DFT results

Pt₂Zn (space group I4/mmm) by DFT (r2SCAN) → ΔH_f -0.44 eV atom⁻¹
NbRhZn (space group Imm2) by DFT (r2SCAN) → imaginary part of the interband dielectric function at 0.5 eV 46, imaginary part of the interband dielectric function at 0.75 eV 37, imaginary part of the interband dielectric function at 1 eV 37, imaginary part of the interband dielectric function at 1.25 eV 33, imaginary part of the interband dielectric function at 1.5 eV 21, imaginary part of the interband dielectric function at 2 eV 20
Y₄CS₃ (space group Cmmm) by DFT (r2SCAN) → Re ε_r at 633 nm wavelength 0.86, optical dielectric constant (imaginary part, 633 nm) 2.9
Ba₂ScUO₆ (space group Fm-3m) by r2SCAN+U → density ρ 7.04 g/cm³
C₁₅H₈Cl₅NO (space group P-1) by r2SCAN+rVV10 shifted to the HSE06 gap → refractive index at 589 nm for light polarized at 30° to a 1.74, index of refraction at 589 nm along a principal axis tilted 43° from b 1.85, refractive index (589 nm, 45° from c) 2.03
K₃ScP₂ (space group Ibam) by r2SCAN+rVV10 → c-axis hole effective mass 0.54 m_e, effective mass of holes in the a direction 1.6 m_e, effective hole mass parallel to b 19 m_e
ZnAs₂F₈ (space group C2/c) by hybrid DFT (HSE06) → theoretical direct band gap 6.43 eV, theoretical energy gap including spin-orbit interaction 6.42 eV
Sr2Rh9B6 (space group P6/mmm) by DFT (r2SCAN) (remark: metallic, and in good metals electrons carry most of the heat) → Pugh's ratio B/G 2.01, longitudinal sound velocity 6.28 km s⁻¹, transverse speed of sound 3.43 km s⁻¹, average speed of sound 3.83 km s⁻¹, θ_Debye 475 K, κ_L,min 1.3 W/mK